Computed values

At the r²SCAN level, ML SiSe (structure type: SnS) (relaxed from a polar start) (remark: not checked against measurements; another form is lower than the polar one) shows a lattice period along the armchair axis of 4.902 Å, a lattice parameter (zigzag) of 3.550 Å, an out-of-plane distance Δz between the two surface atomic planes of 2.55 Å and a cation off-centering along the armchair direction of 0.790 Å.

At the r²SCAN level, a single layer of SnS-type PbGeSSe with Ge and Se in the upper sublayer and Pb and S in the lower sublayer (relaxed from a polar start) (remark: not checked against measurements) shows a lattice period along the armchair axis of 4.391 Å, a lattice parameter (zigzag) of 4.034 Å, an out-of-plane distance Δz between the two surface atomic planes of 2.72 Å, a cation off-centering along the armchair direction of 0.383 Å, a 2D polarisation P∥ parallel to the layer of 314 pC/m and an electrostatic potential jump across the slab, top minus bottom vacuum of -1.259 V.